DFT results

## adsorbed AlH(CH3)2 on Al-terminated Al3Ti(110) carrying 15.0 pre-adsorbed F per nm², 1.4 nm² surface supercell
rev-vdW-DF2 results
remark: the surface itself rearranges; an adsorbed state may be short-lived; the layer has a lower arrangement that the search missed; may include a further rebuilding of the surface
nearest surface Al distance from adsorbate H: 1.80 Å
length of the longest Al-C bond within the adsorbed species: 1.96 Å
d_Al–H of the adsorbed species: 1.75 Å